Computed values

At the r2SCAN level, Zn impurity at the Σ5 (310)[001] symmetric tilt grain boundary in face-centered cubic Al (lowest-energy site, one solute atom per 1.01 nm²) shows a d_min(Zn-Al) at the Zn solute of 2.53 Å, a net Bader charge of the Zn solute of -0.94 e and a Voronoi polyhedral volume of the Zn solute atom of 16.5 Å3.